Simulation summary

When barium calcium palladium arsenide (BaCaPd₄As₄) (I4/mmm, No. 139) is calculated with DFT (LDA) (remark: doubtful: it includes the strain energy of another functional's geometry), the E_mix (ref. BaPd₂As₂ and CaPd₂As₂, both P4/mmm) is 19.44 meV/atom.